formula  space group  case  functional  result
NbW3S3Se5  P3m1, no. 156  at a pressure of 1 GPa  LDA  electronic density of states near the Fermi level (within about 0.4 eV) 0.232 states/eV per atom
Ba4Se3  R-3m, no. 166  -  PBEsol  lowest zone-center optical phonon frequency (negative if imaginary) 32.70 cm^-1
SrLa3Mg4  P4/mmm, no. 123  -  r²SCAN  elastic modulus C33 39.70 GPa; elastic modulus C44 31.24 GPa; Hill-averaged Poisson ratio 0.251; aggregate compressional wave velocity VP 3.785 km/s; isotropic aggregate VS 2.183 km/s; Debye temperature from elastic constants 225.7 K
Ta4W2Mo3  P-3m1, no. 164  -  EAM (force field)  B0 232 GPa
Co3Pd  P-6m2  -  PBEsol  magnetic moment 1.33 Bohr magnetons per atom
ScZr2In3  Cmmm, no. 65  -2.4% (010) biaxial strain  PBEsol  atomic volume 20.8 Å^3/atom
Ruddlesden–Popper Sr3Ti2O7  I4/mmm  -1.5% biaxial strain in the (110) plane  PBEsol  hole effective mass mh* harmonically averaged over directions 1.351 m₀; strain energy Es 6.065 meV per atom; mean in-plane stress σ∥ (positive = tensile) -4.947 GPa
Ni4Pt4Cu  I4/mmm  +1.5% biaxial strain in the (110) plane  MACE-MPA-0 (machine-learned potential)  atomic volume 13.5 Å^3/atom
VIrRhCo  Pmmm, no. 47  -  SevenNet-l3i5 (machine-learned potential)  B0 244 GPa
Pt4Se  P-421c, no. 114  -  PBEsol  electronic density of states near the Fermi level (within about 0.4 eV) 0.613 states/eV per atom
Co3Ni5  P4/mmm, no. 123  -  HSE12s  magnetic moment 1.30 Bohr magnetons per atom
In2Al5P3Sb4  R3m  -  PBEsol  heat of formation -0.17 eV per atom